{"compound": "CoCu(100) slab", "space_group": "C2/m", "system": "t_film = 12.3 Å", "method": "GGA-PBE", "magnetic moment per atom [μB/atom]": 0.82}
{"compound": "MnP", "space_group": "Pnma", "measured": "saturation moment per atom = 0.65 μB (saturation moment per Mn atom)", "method": "GGA-PBEsol", "magnetic moment per atom [μB/atom]": 0.62}